Calculated properties

Q: What does vdW-DF-cx give for the (1 0 0) Co4Ni3 surface (Immm) (4.9 Å film)?
A: The density of states within about 0.2 eV of the Fermi level is 1.341 states/eV per atom, the spin polarisation near the Fermi level is -71.07 % and the largest spin moment on one atom is 1.841 μB.

Q: What does r²SCAN give for the (1 0 0) Ru2Ni3Al5 surface (Cmmm) (8.1 Å film)?
A: The density of states within about 0.2 eV of the Fermi level is 0.622 states/eV per atom.

Q: What does r²SCAN give for the (0 0 1) Ca5Pt2 surface (C2/c) (7.5 Å film)?
A: The density of states within about 0.2 eV of the Fermi level is 0.507 states/eV per atom.

Task: estimate the HSE result for the (1 0 0) ScAg8 surface (I4/mmm) (8.6 Å film) (remark: doubtful).
Answer: density of states within about 0.2 eV of the Fermi level 0.406 states/eV per atom

Task: estimate the r²SCAN+rVV10 result for a sheet of SnAsTe3 (R3m) (1 layer).
Answer: density of states within about 0.2 eV of the Fermi level 0.480 states/eV per atom

Task: estimate the r²SCAN result for LaYNiCu (Amm2).
Answer: density of states within about 0.2 eV of the Fermi level 0.808 states/eV per atom

Q: What does r²SCAN give for the (100) surface of LaPdZnGa2 (I-4m2) (4.3 Å film)?
A: The density of states within about 0.2 eV of the Fermi level is 0.749 states/eV per atom.

Q: What does GGA-PBEsol give for the (010) surface of Sn6AsTe3S2 (C2/m) (19.1 Å film)?
A: The density of states within about 0.2 eV of the Fermi level is 0.313 states/eV per atom.

Task: estimate the GGA-PBEsol result for the (10-10) Hf6AuAs2 surface (P-62m) (19.3 Å film).
Answer: density of states within about 0.2 eV of the Fermi level 0.796 states/eV per atom

Q: What does LDA give for a thin film exposing the (10-11) face of IrPd2Sn4 (about 11 Å thick (on the ordered crystal's own axes))?
A: The density of states within about 0.2 eV of the Fermi level is 0.512 states/eV per atom.

Task: estimate the BEEF-vdW result for the (0 1 0) MgSc6Cu5 surface (Cmmm) (20.8 Å film).
Answer: density of states within about 0.2 eV of the Fermi level 0.829 states/eV per atom

Q: What does r²SCAN give for Sc2TiNbGe2 (P-4m2)?
A: The density of states within about 0.2 eV of the Fermi level is 0.725 states/eV per atom.

Q: What does GGA-PBEsol give for the (001) surface of AgSn2Bi (P21/m) (11.1 Å film)?
A: The density of states within about 0.2 eV of the Fermi level is 0.430 states/eV per atom.

Q: What does LDA give for the (10-10) YCuIn surface (P-62m) (12.9 Å film)?
A: The density of states within about 0.2 eV of the Fermi level is 0.721 states/eV per atom.

Q: What does r²SCAN give for the (1 0 0) ScAgGa surface (Immm) (8.9 Å film)?
A: The density of states within about 0.2 eV of the Fermi level is 0.745 states/eV per atom.

Q: What does GGA-PBEsol give for a (001) film of NiCuTe (about 12 Å thick (on the ordered crystal's own axes), with Mn for the outermost Cu)?
A: The density of states within about 0.2 eV of the Fermi level is 0.476 states/eV per atom, the spin polarisation near the Fermi level is 6.08 % and the largest spin moment on one atom is 3.765 μB.